| Formula | Space group | System | Method | Remark | Specific surface energy [J m-2] |
|---|---|---|---|---|---|
| NaCdAs | Pnma | (001) facet, t_film = 12.0 Å | SG4 | doubtful: it includes the strain energy of another functional's geometry | 0.51 |
| TaW2Mo | Imm2 | (010) facet, t_film = 11.2 Å | optB86b-vdW | doubtful: it includes the strain energy of another functional's geometry | 3.37 |
| Sr2MnTeO6 | I4/m | (100) facet, t_film = 11.2 Å | optPBE-vdW | not the ground state; doubtful: it includes the strain energy of another functional's geometry | 0.46 |
| Ba9In4 | I4/m | (101) surface, 10.8 Å film | PET-OMAD-S (machine-learned potential) | - | 0.27 |
| ZrTiNbN3 | I4mm | (110) facet, t_film = 8.8 Å | DFT-PBEsol | - | 1.40 |
| Ge3SSeTe | Cm | (010) facet, t_film = 4.0 Å | PET-MAD-S 1.6 (machine-learned potential) | - | 0.22 |
| InGa2As3 | C2221 | (110) facet, t_film = 11.0 Å | HISS | doubtful: it includes the strain energy of another functional's geometry | 1.03 |
| RhCuSe4 | P2/m | (100) facet, t_film = 9.6 Å | DFT-PBEsol | - | 0.44 |
| Ba4SbS2 | Cmcm | (110) facet, t_film = 8.9 Å | BEEF-vdW | doubtful: it includes the strain energy of another functional's geometry | 0.47 |
| lanthanum tantalate | I41/a | (001) facet, t_film = 11.5 Å | vdW-DF2 | - | 0.87 |
| ZrAuGe2 | P4/nmm | (100) facet, t_film = 13.6 Å | PET-OMAD-S (machine-learned potential) | - | 1.45 |
| CaMnSb2 | P4/nmm | (100) facet, t_film = 10.7 Å | CHGNet 0.3.0 (machine-learned potential) | not the ground state | 0.50 |
| LaNbSi3 | P63/mmc | (11-20) surface, 12.4 Å film | SG4 | doubtful: it includes the strain energy of another functional's geometry | 1.85 |
| Y2PdGe | Amm2 | (010) facet, t_film = 5.8 Å | MACE-MPA-0 (machine-learned potential) | - | 1.20 |
| GaAl2As3 | Pmn21 | (100) facet, t_film = 6.0 Å | DFT-PBEsol | - | 0.82 |
| titanium aluminide | I41/amd | (001) facet, t_film = 8.7 Å | DFT-r2SCAN | - | 1.76 |
| VW2Si6 | C222 | (001) surface, 12.9 Å film | DFT-r2SCAN | - | 2.23 |
| MgLu2TiO6 | R-3 | (11-20) facet, t_film = 10.9 Å | BEEF-vdW | doubtful: it includes the strain energy of another functional's geometry | 0.99 |
| Ag4In | R-3m | (10-11) surface, 7.7 Å film | DFT-r2SCAN | - | 0.69 |
| La2Ni3Si2 | C2/m | (001) facet, t_film = 17.8 Å | DFT-HSE06 | doubtful: it includes the strain energy of another functional's geometry | 1.31 |
| HfAgZn | P-6m2 | (11-20) facet, t_film = 4.5 Å | DFT-HSE06 | doubtful: it includes the strain energy of another functional's geometry | 1.32 |
| BaSrPtGe | R3m | (11-20) facet, t_film = 11.0 Å | DFT-r2SCAN | - | 0.61 |
| Ta2Mo5 | I4/mmm | (001) surface, 11.1 Å film | DFT-r2SCAN | - | 4.01 |
| HfTaAg | P4/nmm | (100) surface, 13.5 Å film | r²SCAN+D3(BJ) | - | 2.53 |